Calculated properties

A Ga atom (bonded to 5 O at 1.85 to 2.10 Å) (the lower in coupling of 2 such) in amorphous Ga2O3 (defect-free, quenched sample 7) was studied in LAK on r2SCAN geometries (remark: such values missed their lab check; a learned potential made the glass), where its NQCC C_Q for Ga-71 equals -16.1 MHz.

Within LAK on r2SCAN geometries, a Ga atom (bonded to 4 O and 1 H; to 4 O without the defect; 1.99 Å from the defect) at an O vacancy holding one H (charge +1; as H on metal; the missing O was bonded to 2 Ga and 1 Zn; nearest metals Ga at 1.6 Å, Zn at 2.4 Å, Ga at 2.4 Å, Ga at 3.1 Å and Ga at 3.1 Å) in amorphous Ga-Zn oxide (Ga:Zn = 2:1) (remark: such values missed their lab check; a learned potential made the glass) is found to have a NQCC C_Q for Ga-71 of 28.3 MHz.

Within LAK on r2SCAN geometries, a Ga atom (bonded to 4 O at 1.83 to 1.87 Å) (the 2nd highest in coupling of 3 such) in amorphous oxide with a metal composition of In:Ga:Zn = 1:4:1 (no defects, quench #6) (remark: such values missed their lab check; a learned potential made the glass) is found to have a NQCC C_Q for Ga-71 of -14.9 MHz.

A Ga atom (bonded to 5 O; 3.25 Å from the defect) at an O vacancy holding two H (charge +2; as one H on metal and a hydroxyl; the missing O was bonded to 3 Ga; nearest metals Ga at 1.8 Å, Ga at 2.0 Å, Ga at 2.2 Å, Ga at 3.1 Å and Zn at 3.6 Å) in a-Ga-Zn-O (cation ratio Ga:Zn = 5:1) was studied in HSE06 on r2SCAN geometries (remark: such values missed their lab check; a learned potential made the glass), where its NQCC C_Q for Ga-71 equals 8.4 MHz.

A Ga atom (bonded to 5 O at 1.84 to 2.08 Å) in a-In-Ga-O (cation ratio In:Ga = 1:5) (no defects, quench #7) was studied in r2SCAN with semicore states (remark: such values missed their lab check; a learned potential made the glass; the sign means little, as η is near 1), where its NQCC C_Q for Ga-71 equals -23.2 MHz.

Within LAK on r2SCAN geometries, a Ga atom (bonded to 4 O; to 5 O without the defect; 3.90 Å from the defect) at an O vacancy (charge 0; the missing O was bonded to 2 Ga and 1 Zn; nearest metals Ga at 1.5 Å, Ga at 1.7 Å, Ga at 3.5 Å, Ga at 3.6 Å and Zn at 3.6 Å) in amorphous Ga-Zn oxide (Ga:Zn = 1:1) (remark: such values missed their lab check; a learned potential made the glass; includes a lasting rearrangement of the glass) is found to have a NQCC C_Q for Ga-71 of -20.2 MHz.